Computed values

At the r²SCAN level, Pt4Fe2Si (P4/mmm) shows a bulk modulus of 219 GPa.
At the r²SCAN level, Sr3RhSn3 (C2/m) shows a bulk modulus of 44 GPa.